Calculated properties

* 3C-SiC [F-43m], Nb on C's site, charge +3, Nb relaxed off the site, like an interstitial beside a vacancy, no free-carrier scattering, 1e20 defects/cm³, 300 K, relaxation-time approximation: HSE06 (partly with r²SCAN force constants) + T-matrix and Boltzmann transport (remark: the same calculation in r2SCAN missed its lab check on dopants that give free carriers; the defect's scattering is probably a little low; may not be converged in the phonon mesh) phonon frequency (below which 50% of the heat is carried) 1.9 THz, phonon mean free path (below which 50% of the heat is carried) 3400 nm
* free-standing monolayer 1H-MoS2 with a 21.8°, S-S-bonded 5-7 tilt boundary and one adsorbed Na atom: RPBE on r²SCAN+rVV10 geometries (remark: not checked against measurements) barrier to pass through the sheet from where it lands 3.39 eV
* the reaction NiO(Me-amd)* → Ni(Me-amd)* + O* on Ni(111), Me-amd: N,N'-dimethylacetamidinate: rev-vdW-DF2 (remark: this method missed its lab check) activation barrier from the adsorbed reactant 0.38 eV
* amorphous 1:3:2 indium-gallium-zinc oxide, In atom (neighbours O at 2.10, 2.13, 2.19, 2.27 and 2.45 Å; H at 1.99 Å; nearest metal Ga at 3.00 Å; 1.99 Å from the defect) at an O vacancy holding one H (charge 0; as H on metal; the missing O was bonded to 1 In and 2 Ga; nearest metals Ga at 1.6 Å, Ga at 1.9 Å, In at 2.5 Å, Zn at 3.3 Å and In at 3.5 Å): LAK on r²SCAN geometries (remark: not checked against measurements; a learned potential made the glass; it may ionize in a larger cell; the isotropic part lacks core polarization; this form is never the stable one in HSE06) isotropic ¹¹⁵In hyperfine coupling 691 MHz, principal ¹¹⁵In hyperfine value (smallest in size) 656 MHz, principal ¹¹⁵In hyperfine value (middle in size) 656 MHz, principal ¹¹⁵In hyperfine value (largest in size) 759 MHz